Calculated properties

epsilon-cobalt metal in P4132, #213
functional: HISS
net magnetic moment μ: 1.85 Bohr magnetons per atom
measured: Co (P63/mmc): saturation moment per atom = 1.72 μB (extrapolated to 0 K)

tetragonal LiBa2CuO4 in P4/mmm, #123
functional: N12
bulk elastic modulus: 89 GPa

Ca3Hg2AsP3 in Cm
functional: GGA-PBEsol
computed E_gap: 0.00 eV

orthorhombic CrCo in Pnma, #62, at 5 GPa
functional: r2SCAN meta-GGA
unit-cell parameter a: 4.270 Å
lattice parameter b: 3.935 Å
unit-cell parameter c: 4.935 Å
mass density: 8.887 g/cm3
mean nearest-neighbour distance: 2.401 Å
shortest Cr nearest-neighbour distance: 2.401 Å

ZrCr2SiC4 in P3m1
functional: HSE06 hybrid DFT
computed E_gap: 0.00 eV

trigonal IrCo5Ni4 in P3m1, #156, at 2.5 GPa
functional: r2SCAN meta-GGA
net magnetic moment μ: 1.26 Bohr magnetons per atom

LaYO3 in R-3, at 6 GPa
functional: HSE06 hybrid DFT
unit-cell parameter a: 5.912 Å
unit-cell parameter c: 15.08 Å
mass density: 6.020 g/cm3
mean nearest-neighbour distance: 2.243 Å
shortest O nearest-neighbour distance: 2.220 Å
d_max from O to its first coordination shell: 2.490 Å

rhombohedral Ti2WCo6Ni3 in R3m, #160
functional: EAM (force field)
average volume per atom: 12.4 Å3/atom